{"formula": "Ta2W2S7Te", "sg": "P3m1", "case": "neutral S vacancy (site 5 of 7), 36-atom cell, from the pure elements", "xc": "r²SCAN+D3(BJ)+SOC", "formation energy [eV]": 3.1}
{"formula": "SnLiAs", "sg": "R-3m", "case": "neutral Sn antisite on the Li site, 24-atom cell, from the pure elements", "xc": "WC", "remark": "doubtful: it includes the strain energy of another functional's geometry", "formation energy [eV]": 1.9}
{"formula": "Nb4C2SiSn", "sg": "P-6m2", "case": "neutral Si-on-Sn antisite, 32-atom cell, from the pure elements", "xc": "DFT-PBEsol", "formation energy [eV]": 0.0}
{"formula": "SnGa2La5", "sg": "I4/mcm", "case": "neutral Sn antisite on the La site (6-fold site), 32-atom cell, from the pure elements", "xc": "DFT-PBEsol", "formation energy [eV]": -0.7}
{"formula": "InAu4Sc5", "sg": "P4/mmm", "case": "neutral Sc antisite on the Au site (site 1 of 2), 40-atom cell, from the pure elements", "xc": "DFT-PBEsol", "formation energy [eV]": 1.9}
{"formula": "Cd10SSe5Te4", "sg": "P1", "case": "neutral Cu interstitial, 40-atom cell, from the pure elements", "xc": "DFT-PBEsol", "formation energy [eV]": 1.4}
{"formula": "Pt2GeSn", "sg": "Pmmn", "case": "neutral Pt-on-Sn antisite, 32-atom cell, from the pure elements", "xc": "DFT-PBEsol", "formation energy [eV]": 1.6}
{"formula": "Ga2Mo3VC2", "sg": "P3m1", "case": "neutral vacant C site (next to 6 Mo), 32-atom cell, from the pure elements", "xc": "PET-OMat-S (machine-learned potential)", "formation energy [eV]": 0.2}
{"formula": "Ga4InP4Sb", "sg": "Imm2", "case": "neutral vacant Ga site (next to 3 P and 1 Sb), 30-atom cell, from the pure elements", "xc": "hybrid DFT (HSE06)", "remark": "doubtful: it includes the strain energy of another functional's geometry", "formation energy [eV]": 2.0}
{"formula": "Ga6Cu4La", "sg": "P-6m2", "case": "neutral vacant Ga site (12-fold site), 33-atom cell, from the pure elements", "xc": "r²SCAN+D4", "formation energy [eV]": 0.7}
{"formula": "Cd8Se5Te3", "sg": "P3m1", "case": "neutral vacant Se site (site 4 of 5), 48-atom cell, from the pure elements", "xc": "DFT (r2SCAN)", "formation energy [eV]": 3.3}
{"formula": "GaAl3Sb3As", "sg": "R3m", "case": "neutral vacant Ga site, 32-atom cell, from the pure elements", "xc": "SevenNet-0 (machine-learned potential)", "formation energy [eV]": 1.2}